* monoanion [LaF3(OH)(H2O)3]⁻ in water solution, distorted capped trigonal prismatic, singlet: B3LYP-D4/C-PCM with no outer waters shortest La–F bond distance 2.306 Å, max. La-F bond distance 2.373 Å, length of the La–O(H) bond 2.533 Å, r_min(La–O_water) 2.858 Å, longest La–OH2 bond length 2.963 Å